Simulation summary

PBEsol on HSE06 geometries run on zinc-blende boron nitride, zinc atom occupying a boron lattice site, charge 0, spin 1/2, about C3v symmetry, nucleus: B with 4 N at 1.50 to 1.58 Å, 3.19 Å from the atom with the most spin, mean of 6 alike finished: isotropic hyperfine parameter a for ¹¹B = -1.53 MHz, ¹¹B anisotropic hyperfine constant b (A∥ = a + 2b) = 0.29 MHz, atomic spin population (Voronoi partitioning) = 0.000 electrons